Simulation summary

TiN(111), with a full layer of O in the places of the next N, and H on one O in three versus methylated amorphous SiO2 (a model of SiOCH), with 2.8 Si-CH3 and 1.4 OH per nm², initial uptake of tricarbonyl(trimethylenemethane)ruthenium after the inhibitor bis(dimethylamino)dimethylsilane (100 Pa; a layer with a one-molecule gap in each cell wherever it stays, which leaves SiOCH with none), precursor partial pressure 10 Pa
functional: transition-state theory on optB88-vdW//r²SCAN+rVV10 (no better than guessing on published processes)
remark: r2SCAN+rVV10 missed its lab check on sticking probabilities; first steps on ideal surfaces, not a film's selectivity; one patch of a glass that a learned potential made; the limits are for a further step that takes 1 s or no time; the slab may have a lower form; this approach missed its lab check on selectivity; uptake on SiOCH may be too low; uptake on oxidised TiN is rough
lower limit of log10 of the uptake rate on oxidised TiN over that on SiOCH (250 °C): -3.7
lower limit of log10 of the uptake rate on oxidised TiN over that on SiOCH (350 °C): -4.9
upper limit of log10 of the uptake rate on oxidised TiN over that on SiOCH (250 °C): -2.1
upper limit of log10 of the uptake rate on oxidised TiN over that on SiOCH (350 °C): 0.6